Calculated properties

At the vdW-DF2 level, a neutral Ta vacancy (next to 8 Ta) in Ti2Ta5 (I4/mmm) (35-atom cell, Ta-rich) (remark: doubtful: it includes the strain energy of another functional's geometry) shows an E_f of 1.86 eV.
According to HISS, Va_{Y}⁰ (site 1 of 2) in Y₂ZnGa₃ (P3m1) (24-atom supercell) has an electronic density of states near the Fermi level (within about 0.4 eV) of 0.252 states/eV per atom.